| Compound | Space group | System | Theory | Remark | Result |
|---|---|---|---|---|---|
| LiNiP2O7 | C2 | neutral O vacancy (site 3 of 4), 33-atom cell | hybrid DFT (HSE06) | - | total spin magnetic moment of the cell 5 μB; maximum site-projected spin moment 1.693 μB |
| ZrGe2SiO8 | C2/m | Bi substituting for Zr, 1 in 4 | DFT (r2SCAN) | - | total spin magnetic moment of the cell 1 μB; maximum site-projected spin moment 0.144 μB |
| tetragonal potassium aluminum fluoride KAlF4 | I-4m2, tetragonal | Pb at the K position (PbK), substituted fraction x = 1/8 | PBE+D3(BJ) | - | total spin magnetic moment of the cell 1 μB; maximum site-projected spin moment 0.916 μB |
| triclinic indium gallium aluminum phosphide InGa4AlP6 | P1, triclinic | neutral vacancy on the Ga sublattice (VGa) (site 3 of 4), supercell of 24 atoms | DFT-PBE | doubtful | total spin magnetic moment of the cell 0.185 μB; maximum site-projected spin moment 0.068 μB |
| C15 TaCo2 | Fd-3m | Zr substituting for Ta, 1 in 8 | DFT-PBE | doubtful | total spin magnetic moment of the cell 5.742 μB |
| orthorhombic yttrium scandium indium nitride Y2Sc3In2N7 | Imm2, orthorhombic | Pb at the In position (PbIn) (site 1 of 2), substituted fraction x = 1/4 | DFT-PBE | doubtful: the moment doesn't fit the electron count, so bands are partly filled on this k-mesh | total spin magnetic moment of the cell 0.525 μB; maximum site-projected spin moment 0.063 μB |
| monoclinic gallium aluminum antimonide Ga3Al2Sb5 | Cm, monoclinic | neutral vacancy on the Ga sublattice (VGa) (site 2 of 3), supercell of 30 atoms | hybrid DFT (HSE06) | doubtful | total spin magnetic moment of the cell 0.000 μB; maximum site-projected spin moment 0.000 μB |
| beta-Si3N4 | P63/m, hexagonal | Bi at the Si position (BiSi), substituted fraction x = 1/12 | PBE+D3(BJ) | doubtful | total spin magnetic moment of the cell 0.500 μB; maximum site-projected spin moment 0.090 μB |
| tetragonal CoRu intermetallic | P4/mmm, tetragonal | Cu at the Ru position (CuRu), substituted fraction x = 1/16 | DFT (r2SCAN) | doubtful | total spin magnetic moment of the cell 24.81 μB |
| Li2TaNbO6 | R3 | Ti substituting for Ta, 1 in 4 | DFT-PBEsol | doubtful | total spin magnetic moment of the cell 0.999 μB; maximum site-projected spin moment 0.138 μB |
| HfSSe | P3m1 | Ta substituting for Hf, 1 in 9 | PBE+D3(BJ) | doubtful | total spin magnetic moment of the cell 0.434 μB; maximum site-projected spin moment 0.120 μB |
| cubic cadmium zinc indium oxide CdZnIn4O8 | F-43m, cubic | N at the O position (NO) (next to 3 In and 1 Zn), 12.5% N-doped | WC | - | total spin magnetic moment of the cell 1 μB; maximum site-projected spin moment 0.581 μB |
| cubic copper oxide Cu2O | Pn-3m, cubic | Cd at the Cu position (CdCu), substituted fraction x = 1/16 | DFT-PBEsol | doubtful | total spin magnetic moment of the cell 0.185 μB; maximum site-projected spin moment 0.011 μB |
| trigonal gallium aluminum phosphide GaAlP2 | P3m1, trigonal | Pb at the Al position (PbAl) (site 2 of 3), substituted fraction x = 1/9 | DFT (LDA) | doubtful | total spin magnetic moment of the cell 0.249 μB; maximum site-projected spin moment 0.049 μB |
| Sc3Al2N5 | R-3m | neutral Sc vacancy (site 2 of 2), 40-atom cell | RPBE | doubtful: the moment doesn't fit the electron count, so bands are partly filled on this k-mesh | total spin magnetic moment of the cell 1.154 μB; maximum site-projected spin moment 0.156 μB |
| monoclinic yttrium scandium aluminum nitride YSc3AlN5 | Cm, monoclinic | Mn at the Sc position (MnSc) (site 3 of 3), substituted fraction x = 1/9 | DFT-PBEsol | doubtful: the moment doesn't fit the electron count, so bands are partly filled on this k-mesh | total spin magnetic moment of the cell 2.298 μB; maximum site-projected spin moment 2.196 μB |
| rhombohedral lutetium gallium aluminum oxide LuGaAl2O6 | R3, rhombohedral | neutral vacancy on the Al sublattice (VAl) (site 2 of 2), supercell of 40 atoms | DFT-PBE | - | total spin magnetic moment of the cell 3 μB; maximum site-projected spin moment 0.362 μB |
| HfZrO4 | P-4m2 | neutral Zr vacancy, 24-atom cell | DFT-PBEsol | - | total spin magnetic moment of the cell 4 μB; maximum site-projected spin moment 0.552 μB |
| hexagonal yttrium nitride YN | P63/mmc, hexagonal | neutral vacancy on the Y sublattice (VY), supercell of 48 atoms | hybrid DFT (HSE06) | doubtful | total spin magnetic moment of the cell 1 μB |
| triclinic yttrium indium gallium nitride YIn2Ga9N12 | P1, triclinic | neutral vacancy on the Ga sublattice (VGa) (site 4 of 9), supercell of 24 atoms | DFT (r2SCAN) | - | total spin magnetic moment of the cell 3 μB; maximum site-projected spin moment 0.605 μB |
| In2GaN3 | P63mc | C substituting for N (next to 1 Ga and 3 In), 16.7% C | DFT-PBEsol | doubtful | total spin magnetic moment of the cell 0.205 μB; maximum site-projected spin moment 0.092 μB |
| trigonal magnesium zinc selenide MgZnSe2 | P3m1, trigonal | Br at the Se position (BrSe) (next to 1 Mg and 3 Zn), biaxial ε_∥ = -0.8% on (0001), doping level 1/18 | hybrid DFT (HSE06) | doubtful | total spin magnetic moment of the cell 1 μB |
| Ge3Si3N8 | P31c | Sb substituting for Si, 1 in 6 | DFT-PBE | - | total spin magnetic moment of the cell 0.999 μB; maximum site-projected spin moment 0.192 μB |
| trigonal Cd6SSe4Te | P3m1, trigonal | neutral vacancy on the Cd sublattice (VCd) (site 6 of 6), supercell of 36 atoms | DFT-PBEsol | doubtful: the moment doesn't fit the electron count, so bands are partly filled on this k-mesh | total spin magnetic moment of the cell 1.112 μB; maximum site-projected spin moment 0.134 μB |